A surface N atom (bonded to 2 Si, and to Al of the adsorbate; 1.4 Å below the adsorbate-free surface's top heavy atom) beside the adsorbed product of the step N-H* + AlMe3 → N-AlMe2* + CH4 on (0001)-oriented β-Si3N4 with surface concentrations of 6.0 × 10¹⁴ NH2/cm² and 6.0 × 10¹⁴ NH/cm² (adsorption density 0.67 nm⁻²) was studied in r2SCAN+rVV10 (remark: the product may have lower forms), where its bond length d(N-Si) equals 1.70 angstrom and its interatomic distance of the N-Al bond (substrate to adsorbate) equals 1.90 angstrom.
Within HSE06 at r2SCAN's lattice, As replacing Si adjacent to N replacing O in quartz (SiO2) (space group P3221, trigonal) (charge state +1, C1 symmetry) is found to have a N–Si bond length at the defect of 1.764 angstrom.